With revTPSS, we obtain for VFe2S4 (Pm) a density of states N(E) averaged over approximately EF ± 0.4 eV of 0.630 states/eV per atom.
With HSE06, we obtain for a neutral S-on-Si antisite defect in a sheet of silicon(II) sulfide (48 atoms/cell) (remark: doubtful) a vacuum work function of 6.1 eV.